Calculated properties

According to B3LYP-D4/C-PCM with 12 explicit outer waters, aqueous [Pt(SO4)(OH)(H2O)2]⁻ (square planar, singlet, ligand bound by 1 sulfuryl O; ligand, in any protonation state: sulfate) has a mean bond length from Pt to the ligand's sulfuryl O of 2.045 Å, a mean bond length from Pt to hydroxide of 2.007 Å, a mean bond length from Pt to water of 2.069 Å, a number of hydrogen bonds donated to the outer waters of 4 and a number of hydrogen bonds accepted from the outer waters of 8.